LC-ωPBE-D3(BJ)/SMD//B3LYP-D4 run on In–P oxidation by H2O2(aq) in InP modeled as the In(OH)2(H2O)-PH2 cluster, explicit solvation by 2 extra waters, 1 molar etchant, oxidation in more than one elementary step (remark: this method missed its lab check; B3LYP-D4 and ωB97M-V disagree, so the saddle may be misplaced; the metal has fewer neighbors than in many solids, so may react far more easily than its film; the metal may hold too few waters; ωB97M-V's barriers on metals are below measured ones) finished: Gibbs energy barrier at 25 °C (largest rise from the reactants or any minimum reached first) = 139.9 kJ/mol, log10 of the Eyring rate per bond in s⁻¹ (25 °C, 1 mol/L of etchant) = -11.7